Crystal; Space group; System; Method; Volume [Å3/atom]
tetragonal RuCoNiSi6; I4mm; at p = 3 GPa; GGA-PBEsol; 13.2
tetragonal Cd2SeTe; P4/mmm; at p = 1.5 GPa; LDA; 23.8
orthorhombic MgZnSiO4; I212121; -; GGA-PBEsol; 11.3
cubic indium suboxide (In2O); Pn-3m; -; GGA-PBEsol; 20.8